Calculated properties

We ran ωB97M-V/SMD//B3LYP-D4 on Si–O bond cleavage in Si(OH)F2-OSiH3 (a cluster model of SiO2) by HF in aqueous solution (associative pathway, 3 additional explicit waters, etchant concentration 1 mol/L) (remark: this method missed its lab check; in ωB97M-V/SMD it lies below a neighboring minimum, so is no barrier from that side) and found that its Gibbs energy of the second transition state relative to the separated reactants (H transfer, 25 °C) is 26.5 kJ/mol.

When the cleavage of the Ge–Ge bond in Ge(GeH3)2F-GeH3 (Ge cluster model) by F⁻ in aqueous solution (associative pathway, 3 additional explicit waters, etchant concentration 1 mol/L) is calculated with LC-ωPBE-D3(BJ)/SMD//B3LYP-D4 (remark: this method missed its lab check; the vibrations don't confirm a saddle), the Gibbs energy of the second transition state relative to the separated reactants (Ge-O forms and Ge-Ge breaks, 25 °C) is 141.5 kJ/mol.

When the aqueous cleavage of the Si-O bond of SiF3-OSi(NH2)3 (a cluster model of silicon oxynitride) by OH⁻ (3 further explicit waters, etchant at 1 mol/L, associative path) is calculated with PBE0-D3(BJ)/SMD//B3LYP-D4 (remark: this method missed its lab check; in ωB97M-V/SMD it lies below a neighboring minimum, so is no barrier from that side), the Gibbs energy of the second transition state relative to the separated reactants (2 H transfers, 25 °C) is 7.7 kJ/mol, the Gibbs energy of the third transition state relative to the separated reactants (Si-O forms, 25 °C) is -26.5 kJ/mol and the Gibbs energy of the fourth transition state relative to the separated reactants (H transfer, 25 °C) is -32.6 kJ/mol.

When the aqueous cleavage of the Si-Si bond of SiH(OH)-SiH2 in the ring SiH(OH)(SiH2)3 (a cluster model of amorphous silicon) by F⁻ (associative pathway, 3 additional explicit waters, etchant concentration 1 mol/L) is calculated with r2SCAN-D4/SMD//B3LYP-D4 (remark: this method missed its lab check; in ωB97M-V/SMD it lies below a neighboring minimum, so is no barrier from that side), the Gibbs energy of the second transition state relative to the separated reactants (Si-Si breaks, 25 °C) is 14.6 kJ/mol.

We ran LC-ωPBE-D3(BJ)/SMD//B3LYP-D4 on the wet-etch step in which aqueous F⁻ breaks the SiHF-Si bond on a Si(100)-like edge of the H-capped Si10 cage (associative pathway, 3 additional explicit waters, etchant concentration 1 mol/L) (remark: this method missed its lab check; no saddle was found, so a constrained structure stands in for it) and found that its Gibbs energy of the second transition state relative to the separated reactants (Si-Si breaks, 25 °C) is 72.6 kJ/mol.

When the H3PO4-assisted Si(NHSiH3)(OH)2-NHSiH3 + H2O reaction (aqueous Si–N cleavage, silicon nitride cluster model) (associative pathway, 3 additional explicit waters, etchant concentration 1 mol/L) is calculated with ωB97M-V/SMD//B3LYP-D4 (remark: this method missed its lab check; in ωB97M-V/SMD it lies below a neighboring minimum, so is no barrier from that side), the Gibbs energy of the second transition state relative to the separated reactants (H transfer, 25 °C) is 27.8 kJ/mol.

We ran ωB97M-V/C-PCM//B3LYP-D4 on H2O2-mediated cleavage of the Nb–N bond in aqueous solution (O–O bond preserved, oxidised niobium nitride surface modelled as a NbO(OH)2-NHNbO(OH)2 cluster) (3 additional explicit water molecules, 1 M etchant, pathway in which the metal first binds the incoming group) (remark: this method missed its lab check; in ωB97M-V/SMD it lies below a neighboring minimum, so is no barrier from that side; includes the metal's uptake of water; the metal may hold too few waters; forms with a further bridge, which can be much lower, were left out) and found that its Gibbs energy of the second transition state relative to the separated reactants (H transfer, 25 °C) is -58.0 kJ/mol.

When Si–Ge bond cleavage in SiH2(GeH3)-GeH3 (a cluster model of SiGe) by H3PO4 in aqueous solution (with 3 extra water molecules treated explicitly, 1 mol L⁻¹ etchant, direct pathway involving no adduct) is calculated with r2SCAN-D4/SMD//B3LYP-D4 (remark: this method missed its lab check; in ωB97M-V/SMD it lies below a neighboring minimum, so is no barrier from that side), the Gibbs energy of the second transition state relative to the separated reactants (H transfer, 25 °C) is 91.8 kJ/mol.

We ran LC-ωPBE-D3(BJ)/SMD//B3LYP-D4 on the reaction of Si(OH)3-N(SiH3)2 (Si3N4 cluster model) with two HF in water to break the Si–N bond (3 more waters included explicitly, 1 mol dm⁻³ etchant with its components already associated, proceeds associatively) (remark: this method missed its lab check; in ωB97M-V/SMD it lies below a neighboring minimum, so is no barrier from that side) and found that its Gibbs energy of the second transition state relative to the separated reactants (H transfer, 25 °C) is 36.7 kJ/mol.

We ran ωB97M-V/C-PCM//B3LYP-D4 on the aqueous cleavage of the Si-N bond of Si(NH2)2(OH)-N(SiH3)2 (a cluster model of silicon nitride) by HF2⁻ (3 further explicit waters, etchant at 1 mol/L, associative path) (remark: this method missed its lab check; in ωB97M-V/SMD it lies below a neighboring minimum, so is no barrier from that side) and found that its Gibbs energy of the second transition state relative to the separated reactants (2 H transfers, 25 °C) is 32.4 kJ/mol.

When neutral Si–O bond hydrolysis in Si(OSiH3)2(OCH3)–OSiH3 (SiO2 cluster model) in water (extra explicit H2O: 3, medium: pure water, mechanism: associative) is calculated with LC-ωPBE-D3(BJ)/SMD//B3LYP-D4 (remark: this method missed its lab check; in ωB97M-V/SMD it lies below a neighboring minimum, so is no barrier from that side), the Gibbs energy of the second transition state relative to the separated reactants (H transfer, 25 °C) is 80.0 kJ/mol, the Gibbs energy of the third transition state relative to the separated reactants (H transfer, 25 °C) is 77.1 kJ/mol and the Gibbs energy of the fourth transition state relative to the separated reactants (Si-O breaks, 25 °C) is 76.1 kJ/mol.

We ran ωB97M-V/SMD//B3LYP-D4 on the aqueous cleavage of the Si-N bond of Si(NHSiH3)2(OH)-NHSiH3 (a cluster model of silicon nitride) by NH3 (3 further explicit waters, etchant at 1 mol/L, associative path) (remark: this method missed its lab check; in ωB97M-V/SMD it lies below a neighboring minimum, so is no barrier from that side) and found that its Gibbs energy of the second transition state relative to the separated reactants (Si-N breaks, 25 °C) is 81.5 kJ/mol.

When the H3O⁺-assisted cleavage of the Si-O bond in the HSQ model cluster SiH2(OH)-OSiH3 by aqueous HF (3 more waters included explicitly, 1 mol dm⁻³ etchant with its components already associated, proceeds associatively) is calculated with ωB97M-V/SMD//B3LYP-D4 (remark: this method missed its lab check; in ωB97M-V/SMD it lies below a neighboring minimum, so is no barrier from that side), the Gibbs energy of the second transition state relative to the separated reactants (H transfer, 25 °C) is 39.8 kJ/mol, the Gibbs energy of the third transition state relative to the separated reactants (H transfer, 25 °C) is 42.7 kJ/mol and the Gibbs energy of the fourth transition state relative to the separated reactants (Si-O breaks, 25 °C) is 23.4 kJ/mol.

When combined attack by HF(aq) and H3O⁺(aq) on the SiON model cluster Si(OSiH3)(NH2)2-NHSiH3 with rupture of the Si–N bond (3 more waters included explicitly, 1 mol dm⁻³ etchant with its components already associated, proceeds associatively) is calculated with r2SCAN-D4/SMD//B3LYP-D4 (remark: this method missed its lab check; in ωB97M-V/SMD it lies below a neighboring minimum, so is no barrier from that side), the Gibbs energy of the second transition state relative to the separated reactants (2 H transfers, 25 °C) is -62.6 kJ/mol and the Gibbs energy of the fourth transition state relative to the separated reactants (H transfer, 25 °C) is -83.3 kJ/mol.

When aqueous acid attack by H3O⁺ on cluster-modeled GaAs (Ga(OH)2(H2O)-AsH2) with hydrolytic Ga-As bond rupture (1 further explicit water, etchant at 1 mol/L, hydrolysis) is calculated with ωB97M-V/C-PCM//B3LYP-D4 (remark: this method missed its lab check; the vibrations don't confirm a saddle; includes the metal's uptake of water; the metal may hold too few waters; with so few waters the separated reactants lie too high, so the etchant seems too reactive), the Gibbs energy of the second transition state relative to the separated reactants (Ga-As breaks, 25 °C) is 5.5 kJ/mol.

When the aqueous cleavage of the Si-N bond of Si(NH2)2F-NHSiH3 (a cluster model of silicon nitride) by HO2⁻ (keeping its O-O bond) (associative pathway, 3 additional explicit waters, etchant concentration 1 mol/L) is calculated with LC-ωPBE-D3(BJ)/SMD//B3LYP-D4 (remark: this method missed its lab check; in ωB97M-V/SMD it lies below a neighboring minimum, so is no barrier from that side), the Gibbs energy of the second transition state relative to the separated reactants (H transfer, 25 °C) is 23.8 kJ/mol.